First-principles data

cubic O₃Y₂, O self-interstitial, charge -1, spin 1/2, about C1 symmetry, nucleus: Y with 7 O at 2.25 to 2.46 Å, 2.46 Å from the atom with the most spin | r²SCAN on HSE06 geometries (remark: this charge is never the stable one; the isotropic part lacks core polarization) | isotropic hyperfine constant a of yttrium-89 0.41 MHz | ⁸⁹Y dipolar hyperfine coupling constant T (A∥ = A_iso + 2T) -1.57 MHz